compound; method; remark; result
the reaction SiH3OH* → SiH3* + OH* on Mo(321); harmonic transition-state theory on r2SCAN+rVV10//rev-vdW-DF2; "the same calculation in rev-vdW-DF2 missed its lab check on barriers; it probably has a faster way to split"; "log10(k_1/s⁻¹), forward step, T = 200 °C 9.6; log10(k_1/s⁻¹), forward step, T = 300 °C 10.1; log10(k_1/s⁻¹), forward step, T = 400 °C 10.6; log10(k_rev/s⁻¹) at 300 °C, per site at unit coverages -2.1; log10 of the reactive sticking probability at 300 °C 0.0"
splitting of an adsorbed CCCC molecule into 2 C2 adspecies on Ru(0001); harmonic transition-state theory on RPBE//rev-vdW-DF2; the barrier may be too low, as DFT didn't follow the whole path; "log10(k_1/s⁻¹), forward step, T = 200 °C -0.5; log10(k_1/s⁻¹), forward step, T = 300 °C 1.8; log10(k_1/s⁻¹), forward step, T = 400 °C 3.5; log10(k_rev/s⁻¹) at 300 °C, per site at unit coverages 0.4"